Calculated properties

The (110) surface of MnPd3Ga2 (P4/mmm) (8.9 Å film) was studied in r²SCAN, where its near-Fermi-level density of states (DOS, window half-width ≈ 0.2 eV) equals 0.475 states/eV per atom, its spin polarisation near the Fermi level equals -2.42 % and its maximum local spin moment equals 4.396 μ_B.
Within r²SCAN, a (001) film of Ca3Ni4In4 (about 8 Å thick (on the ordered crystal's own axes)) is found to have a work function of 4.2 eV.